{"formula": "Ba2NiCu3Si2", "sg": "P3m1", "xc": "DFT (r2SCAN)", "optical reflectivity R at 450 nm [%]": 34, "optical reflectivity R at 550 nm [%]": 51, "optical reflectivity R at 633 nm [%]": 58, "optical reflectivity R at 650 nm [%]": 58}
{"formula": "YCuGa", "sg": "P-6m2", "xc": "DFT (r2SCAN)", "electric field gradient V_zz at Y [×10²¹ V/m²]": -2.33, "asymmetry parameter η of the Y EFG tensor": 0.00, "electric field gradient V_zz at Cu [×10²¹ V/m²]": 7.68, "asymmetry parameter η of the Cu EFG tensor": 0.00, "magnitude of e²qQ/h at the Cu site [MHz]": 40.9, "maximum copper nuclear quadrupole resonance (NQR) frequency [MHz]": 20.4}
{"formula": "rock-salt europium telluride", "xc": "hybrid DFT (HSE06)", "calculated minimum vertical gap between the valence and conduction bands [eV]": 1.25}
{"formula": "NaCuF4", "sg": "Cmc21", "xc": "DFT (r2SCAN)", "ΔE to next VB (same spin) [eV]": 0.00}
{"formula": "Ca2PtGaO6", "sg": "P21/c", "xc": "DFT (r2SCAN)", "V/N [Å3/atom]": 11.2}
{"formula": "NiFe2(PO4)3", "sg": "R-3c", "xc": "r2SCAN+U", "average Bader volume of Ni [Å3]": 10.2, "average Bader volume of Fe [Å3]": 7.3, "average Bader volume of P [Å3]": 2.8, "average Bader volume of O [Å3]": 14.9}
{"formula": "LaAu4", "sg": "I4/mmm", "xc": "DFT (r2SCAN)", "d_NN(Au–Au) [angstrom]": 2.68, "La–Au nearest-neighbor distance [angstrom]": 3.16}
{"formula": "NaLi4Zn3F12", "sg": "Im-3", "xc": "DFT (r2SCAN)", "V/N [Å3/atom]": 10.0}
{"formula": "Fr2YbAgBr6", "sg": "Fm-3m", "xc": "hybrid DFT (HSE06)", "magnitude of the largest Yb magnetic moment within atomic spheres [μB]": 0.97}
{"formula": "BaCuRuO5", "sg": "C2/c", "case": "Mössbauer hyperfine parameters of 99Ru", "xc": "DFT (r2SCAN)", "Ru Mössbauer isomer shift with respect to ruthenium metal [mm/s]": 0.24, "Ru quadrupole coupling constant [mm/s]": 0.49, "electric field gradient V_zz at Ru [×10²¹ V/m²]": 6.34, "asymmetry parameter η of the Ru EFG tensor": 0.54}
{"formula": "Hf6Rh7Al16", "sg": "Fm-3m", "xc": "DFT (r2SCAN)", "optical absorption per unit volume of a small spherical particle in water between 400 and 700 nm [μm²/μm³]": 13, "optical absorption per unit volume of a small spherical particle in water between 700 and 1350 nm [μm²/μm³]": 7.1}
{"formula": "ScTiIn2", "sg": "P4/mmm", "xc": "DFT (r2SCAN)", "remark": "metallic, and in good metals electrons carry most of the heat", "Pugh's ductility index (B/G)": 1.46, "v_l [km/s]": 4.95, "shear wave velocity [km/s]": 2.96, "Debye sound velocity v_D [km/s]": 3.28, "Debye temp. [K]": 355, "κ_L,min [W m⁻¹ K⁻¹]": 0.80}
{"formula": "Y6Mg5In", "sg": "Cmmm", "xc": "DFT (r2SCAN)", "CIE L*": 78, "a* coordinate in CIELAB color space": 1, "CIELAB yellow-blue coordinate b*": 0.00, "CIELAB chroma C*": 1}
{"formula": "NbCl4F", "sg": "P-1", "xc": "r2SCAN+rVV10 shifted to the HSE06 gap", "RI at 589 nm (29° from the c axis)": 1.99, "refractive index for 589 nm light polarised at an angle of 42° to the b-axis": 2.00, "index of refraction at 589 nm along a principal axis tilted 15° from a": 2.26}
{"formula": "TaNb2Fe5B2", "sg": "P4/mbm", "xc": "DFT (r2SCAN)", "magnitude of e²qQ/h at the Nb site [MHz]": 13.9, "maximum niobium nuclear quadrupole resonance (NQR) frequency [MHz]": 2.31, "electric field gradient V_zz at B [×10²¹ V/m²]": -0.28, "asymmetry parameter η of the B EFG tensor": 0.24, "magnitude of e²qQ/h at the B site [MHz]": 0.276, "maximum boron nuclear quadrupole resonance (NQR) frequency [MHz]": 0.139}
{"formula": "Mg2Pt4Cu2B", "sg": "I4/mmm", "xc": "DFT (r2SCAN)", "Pt 5d PDOS at E_F (states/eV/Pt atom)": 0.16, "Cu 3d PDOS at E_F (states/eV/Cu atom)": 0.10, "B 2p PDOS at E_F (states/eV/B atom)": 0.26}